4Hc-TaSe2 [P63mc, #186], P at the Se position (P_Se) (site 2 of 4), 1 in every 24 substituted
functional: PBE+D3(BJ)
mean density of states in a window of roughly ±0.4 eV centred on EF: 0.647 states/eV per atom

Ti3HfCN3 [P4/mmm, #123], S at the N position (S_N) (next to 6 Ti), 1 in every 12 substituted
functional: DFT (LDA)
mean density of states in a window of roughly ±0.4 eV centred on EF: 0.376 states/eV per atom

Co2NiPtSi8 [I4/mmm, #139]
functional: SCAN
remark: doubtful
mean density of states in a window of roughly ±0.4 eV centred on EF: 0.217 states/eV per atom

TiTa2NbCo8 [P3m1], neutral Ta vacancy (next to 12 Co, 3 Nb and 1 Ti), 36-atom cell
functional: DFT-r2SCAN
remark: doubtful
mean density of states in a window of roughly ±0.4 eV centred on EF: 1.149 states/eV per atom
spin polarisation of the electronic states near the Fermi level: -22.99 %
net magnetic moment of the simulation cell (spin only): 28.52 μ_B
highest spin moment of any atom: 1.588 μ_B

HfCo4Al8 [C2/m, #12], neutral Co vacancy defect (Vac_Co), simulation box of 26 atoms
functional: DFT-PBEsol
mean density of states in a window of roughly ±0.4 eV centred on EF: 0.576 states/eV per atom

SnPtTe4 [P2/m, #10], neutral Sn vacancy defect (Vac_Sn), simulation box of 24 atoms
functional: optB88-vdW
mean density of states in a window of roughly ±0.4 eV centred on EF: 0.535 states/eV per atom

TaWMoP3 [P3m1, #156], neutral Ta-on-Mo antisite (Ta_Mo), simulation box of 24 atoms
functional: DFT-PBE
mean density of states in a window of roughly ±0.4 eV centred on EF: 0.379 states/eV per atom

InCu3O2 [R-3m], Pb substituting for Cu, 16.7% Pb
functional: DFT-PBE
remark: doubtful
mean density of states in a window of roughly ±0.4 eV centred on EF: 0.217 states/eV per atom

Ti [Im-3m, #229]
functional: optB88-vdW
mean density of states in a window of roughly ±0.4 eV centred on EF: 2.243 states/eV per atom

Co2CrSi [Fm-3m], Sn substituting for Si, 1 in 8
functional: DFT-r2SCAN
mean density of states in a window of roughly ±0.4 eV centred on EF: 0.435 states/eV per atom
net magnetic moment of the simulation cell (spin only): 32 μ_B
highest spin moment of any atom: 2.177 μ_B

B1 ScN, neutral N vacancy defect (Vac_N), simulation box of 32 atoms
functional: DFT-PBE
mean density of states in a window of roughly ±0.4 eV centred on EF: 0.138 states/eV per atom

HfZrN2 [C2/m, #12]
functional: DFT-PBEsol
mean density of states in a window of roughly ±0.4 eV centred on EF: 0.311 states/eV per atom

Mg6CuSn [Amm2, #38]
functional: DFT (LDA)
mean density of states in a window of roughly ±0.4 eV centred on EF: 0.349 states/eV per atom

Re3MoO12 [Im-3m, #229], neutral O vacancy defect (Vac_O) (next to 2 Re), simulation box of 32 atoms
functional: DFT-PBEsol
remark: doubtful
mean density of states in a window of roughly ±0.4 eV centred on EF: 0.247 states/eV per atom

InGaAsSb [R3m, #160], P at the As position (P_As), ε_biaxial = +1.5%, strain plane (0001) in the ordered-cell basis, doping level 1/7
functional: DFT-PBEsol
mean density of states in a window of roughly ±0.4 eV centred on EF: 0.117 states/eV per atom

Sn6C5Ge [P3m1, #156], B at the C position (B_C) (site 5 of 5), 1 in every 15 substituted
functional: DFT-r2SCAN
mean density of states in a window of roughly ±0.4 eV centred on EF: 0.048 states/eV per atom

simple cubic Ge [Pm-3m, #221], neutral interstitial B atom (B_i), simulation box of 32 atoms
functional: GFN1-xTB (tight binding)
mean density of states in a window of roughly ±0.4 eV centred on EF: 0.441 states/eV per atom

HfSnSe4 [I41/a]
functional: DFT (LDA)
remark: doubtful
mean density of states in a window of roughly ±0.4 eV centred on EF: 0.232 states/eV per atom

Ge2SiC [P3m1, #156], neutral Si self-interstitial (Si_i), simulation box of 36 atoms
functional: GFN1-xTB (tight binding)
mean density of states in a window of roughly ±0.4 eV centred on EF: 0.294 states/eV per atom

TaMoS2Se2 [P-6m2, #187], Cl at the S position (Cl_S), 1 in every 8 substituted
functional: vdW-DF-cx
mean density of states in a window of roughly ±0.4 eV centred on EF: 0.283 states/eV per atom

CoNiSi4 [R-3m], neutral Ni interstitial, 24-atom cell
functional: DFT (LDA)
mean density of states in a window of roughly ±0.4 eV centred on EF: 0.211 states/eV per atom

PbFe2S3 [Cmcm, #63]
functional: DFT-PBEsol
mean density of states in a window of roughly ±0.4 eV centred on EF: 0.765 states/eV per atom
spin polarisation of the electronic states near the Fermi level: 0.38 %
highest spin moment of any atom: 0.791 μ_B

NiZnAl4 [I422, #97], Mn at the Ni position (Mn_Ni), 1 in every 4 substituted
functional: DFT-r2SCAN
mean density of states in a window of roughly ±0.4 eV centred on EF: 0.378 states/eV per atom
spin polarisation of the electronic states near the Fermi level: -6.10 %
net magnetic moment of the simulation cell (spin only): 2.387 μ_B
highest spin moment of any atom: 2.525 μ_B

MnSb2Se4 [P-1]
functional: optB86b-vdW
remark: not the ground state
mean density of states in a window of roughly ±0.4 eV centred on EF: 0.113 states/eV per atom
highest spin moment of any atom: 4.204 μ_B